DFT results

Q: What does r2SCAN+rVV10 give for Ba₃Bi₂F (Cmcm)?
A: The density of electronic states at εF is 0.24 per eV per atom.

Q: What does r2SCAN meta-GGA give for BaPtAuIn (R3m)?
A: The density of electronic states at εF is 0.48 per eV per atom.

Q: What does r2SCAN meta-GGA give for Ba2Pt7Zn12 (P-6)?
A: The density of electronic states at εF is 0.33 per eV per atom.

Q: What does r2SCAN meta-GGA give for Sc₂TaAg (P4/mmm)?
A: The density of electronic states at εF is 0.99 per eV per atom.

Q: What does r2SCAN meta-GGA give for Y2MgNi (P4/mmm)?
A: The density of electronic states at εF is 0.67 per eV per atom.

Q: What does r2SCAN meta-GGA give for Zr₁₀GeBi₆ (P3̄1m)?
A: The density of electronic states at εF is 0.58 per eV per atom.

Q: What does r2SCAN meta-GGA give for SrPt₃Ge₂ (P6₃/mmc)?
A: The density of electronic states at εF is 0.37 per eV per atom.

Task: estimate the r2SCAN meta-GGA result for Gd₂Pt₄ZnSi₃ (P4̄m2).
Answer: density of electronic states at εF 0.44 per eV per atom

Task: estimate the r2SCAN meta-GGA result for Mg3ZrFe8 (R3m).
Answer: density of electronic states at εF 0.75 per eV per atom

Q: What does r2SCAN meta-GGA give for Ca2La (Cmcm)?
A: The density of electronic states at εF is 0.78 per eV per atom.

Q: What does r2SCAN meta-GGA give for ScAuZn (Immm)?
A: The density of electronic states at εF is 0.42 per eV per atom.

Q: What does r2SCAN+rVV10 give for ordered YTe₀.₈S₀.₂ (I4/mmm)?
A: The density of electronic states at εF is 0.40 per eV per atom.

Q: What does r2SCAN meta-GGA give for TbCoC₂ (Amm2)?
A: The density of electronic states at εF is 0.33 per eV per atom.

Q: What does r2SCAN meta-GGA give for PtCu₂Zn₆ (P3̄m1)?
A: The density of electronic states at εF is 0.19 per eV per atom.

Task: estimate the r2SCAN meta-GGA result for BaCo₂Si₂ (I4/mmm).
Answer: density of electronic states at εF 0.29 per eV per atom

Task: estimate the r2SCAN meta-GGA result for Mn3CrSe6 (R-3).
Answer: density of electronic states at εF 0.36 per eV per atom

Q: What does r2SCAN meta-GGA give for ordered Mg₀.₅Zn₀.₅Zr₂ (P4/mmm)?
A: The density of electronic states at εF is 0.98 per eV per atom.

Task: estimate the r2SCAN meta-GGA result for K₃Pt₂O₆ (R3̄).
Answer: density of electronic states at εF 0.21 per eV per atom

Task: estimate the r2SCAN meta-GGA result for CaLa₃Mg₄ (Pmmm).
Answer: density of electronic states at εF 0.86 per eV per atom

Task: estimate the r2SCAN meta-GGA result for CaLaRh₂As₂ (Imm2).
Answer: density of electronic states at εF 0.56 per eV per atom

Q: What does r2SCAN meta-GGA give for Li₄Gd₃Si₄ (Immm)?
A: The density of electronic states at εF is 0.20 per eV per atom.

Q: What does r2SCAN meta-GGA give for Sr₂ScPt₄Al₃ (P4̄m2)?
A: The density of electronic states at εF is 0.49 per eV per atom.

Task: estimate the r2SCAN meta-GGA result for Ni₇Pt₅ (C2/m).
Answer: density of electronic states at εF 0.83 per eV per atom

Task: estimate the r2SCAN meta-GGA result for ScHf₅ (P6̄2m).
Answer: density of electronic states at εF 0.60 per eV per atom